Relaxed structures from a DFT study of the step N-Hf(NH2)(NEtMe)2* + NH3 → N-Hf(NH2)2(NEtMe)* + HNEtMe (earlier: Hf(NEtMe)4 binds at N-H and loses NEtMe as HNEtMe, then NH3 replaces the grafted group's NEtMe with NH2, releasing HNEtMe) on β-Si3N4(0001) with 6.0 NH2 and 6.0 NH per nm²

They can include metastable forms, forms that only their symmetry keeps from distorting, and reference structures, such as a clean host or a free molecule. Many lattices were held, and may come from another functional. Learned potentials proposed many of the starting structures, and made any amorphous part.

A slab (3 C, 56 H, 1 Hf, 72 N and 45 Si atoms), relaxed in PBEsol with the first 60 atoms held:
177
Lattice="13.1581 0 0 -6.5791 11.3953 0 0 0 22" pbc="T T F"
H 10.907 0.976 4.75
H 6.859 1.361 4.75
H 1.971 1.461 4.75
H 4.328 4.775 4.75
H 0.28 5.159 4.75
H 8.55 5.26 4.75
H -2.251 8.573 4.75
H 6.859 8.958 4.75
H 1.971 9.058 4.75
H 4.546 1.866 5.11
H -0.657 2.727 5.11
H 9.268 3.005 5.109
H -2.033 5.664 5.11
H 5.922 6.525 5.11
H 2.69 6.803 5.109
H 4.546 9.463 5.11
H -0.657 10.323 5.11
H -3.89 10.602 5.109
N 8.772 0 5.947
Si 10.487 0.212 5.947
Si 7.731 1.378 5.947
Si 1.52 2.207 5.947
N -0.203 2.392 5.947
N 4.609 2.426 5.947
N 8.752 2.779 5.947
N 2.193 3.798 5.947
Si 3.908 4.011 5.947
Si 1.152 5.177 5.947
Si 8.099 6.006 5.947
N -1.97 6.225 5.947
N 6.376 6.19 5.947
N 2.173 6.577 5.947
N -4.386 7.597 5.947
Si -2.672 7.809 5.947
Si 7.731 8.975 5.947
Si 1.52 9.804 5.947
N -0.203 9.989 5.947
N 4.609 10.023 5.947
N -4.406 10.375 5.947
N 4.386 0 7.399
N 10.985 1.02 7.399
N 1.97 1.372 7.399
N 6.782 1.406 7.399
Si 5.059 1.591 7.399
Si -1.152 2.42 7.399
Si 9.251 3.586 7.399
N -2.193 3.798 7.399
N 4.406 4.818 7.399
N 0.203 5.205 7.399
N 8.549 5.171 7.399
Si -1.52 5.39 7.399
Si 5.427 6.218 7.399
Si 2.672 7.384 7.399
N 4.386 7.597 7.399
N -2.173 8.617 7.399
N 1.97 8.969 7.399
N 6.782 9.003 7.399
Si 5.059 9.188 7.399
Si -1.152 10.017 7.399
Si -3.908 11.183 7.399
N 4.606 2.41 8.849
N 4.615 10.014 8.846
Si 10.489 0.207 8.853
Si 7.727 1.382 8.859
Si 1.51 2.201 8.864
N -0.218 2.396 8.855
N 8.762 2.783 8.852
N 2.19 3.797 8.896
Si 3.911 4.003 8.86
Si 1.153 5.189 8.863
Si 8.091 6.008 8.858
N -1.966 6.214 8.85
N 6.362 6.191 8.852
N 2.18 6.591 8.856
N -4.383 7.6 8.893
Si -2.661 7.807 8.862
Si 7.735 8.986 8.858
Si 1.509 9.796 8.869
N -0.218 9.988 8.855
N -4.396 10.386 8.852
N 2.192 11.393 8.892
N 10.991 1.016 10.311
N 1.935 1.362 10.326
N 6.78 1.419 10.309
Si 5.056 1.59 10.322
Si -1.152 2.42 10.328
Si 9.251 3.595 10.31
N 4.413 4.8 10.319
N 0.209 5.23 10.323
N 8.539 5.176 10.316
Si -1.513 5.395 10.319
Si 5.418 6.208 10.319
Si 2.657 7.393 10.336
N -2.153 8.595 10.326
N 1.948 8.972 10.335
N 6.791 9.014 10.315
Si 5.068 9.18 10.305
Si -1.145 10.009 10.335
Si -3.914 11.183 10.328
N -2.191 3.805 10.411
N 4.381 7.594 10.414
N -2.195 11.389 10.42
Si 10.457 0.217 11.746
N -0.185 2.408 11.747
N 4.527 2.442 11.715
N 8.74 2.733 11.699
N -2.037 6.239 11.724
N 6.413 6.224 11.721
N 2.17 6.535 11.742
N -0.156 10.017 11.744
N 4.564 10.045 11.693
N -4.395 10.305 11.727
Si 7.687 1.379 11.793
Si 1.524 2.2 11.798
Si 3.879 4.03 11.786
Si 1.129 5.169 11.798
Si 8.112 6.003 11.779
Si -2.683 7.831 11.794
Si 7.709 8.951 11.79
Si 1.549 9.795 11.832
N 8.757 0.026 11.932
N 2.172 3.798 11.964
N 8.771 7.588 11.969
H 4.061 9.406 12.336
H 4.018 1.805 12.358
H -0.474 3.162 12.398
H -2.491 5.58 12.376
H 2.966 6.416 12.396
H 6.133 7.002 12.352
H -3.584 10.168 12.362
H -0.439 10.788 12.384
H 9.144 3.138 12.546
H 1.916 0.344 13.211
N 2.139 1.343 13.171
N 6.677 1.288 13.176
H 5.915 1.967 13.226
N 4.322 4.983 13.16
N 0.081 5.063 13.181
N 8.629 5.137 13.217
H 5.299 5.287 13.199
H -0.607 5.818 13.248
N -2.246 8.779 13.171
N 6.679 8.825 13.171
H -1.268 9.08 13.22
N 2.19 9.189 13.302
H 5.941 9.515 13.335
N 10.921 0.766 13.358
H 11.943 0.805 13.465
H 7.997 4.381 13.496
H 2.038 8.195 13.502
H 10.571 1.7 13.592
H 8.733 5.78 14.006
H 7.151 8.574 14.042
H 7.221 1.178 14.056
H 2.037 1.81 14.072
H 3.967 4.669 14.063
H 0.584 4.937 14.061
H -2.62 8.478 14.071
H 4.578 7.512 14.502
Hf 2.918 10.532 14.77
H 9.117 1.958 15.126
N 8.761 1.02 15.325
C 4.435 7.565 15.595
N 4.695 10.035 15.678
H 3.353 7.627 15.804
H 6.574 11.034 15.783
H 11.708 0.698 15.905
H 4.823 6.629 16.034
H 6.253 8.665 15.993
H 0.824 9.331 16.098
H 8.198 1.073 16.176
C 5.155 8.761 16.183
N 1.793 9.635 16.22
C 5.533 11.103 16.179
H 2.03 9.58 17.212
H 5.062 8.744 17.297
H 5.61 11.077 17.29
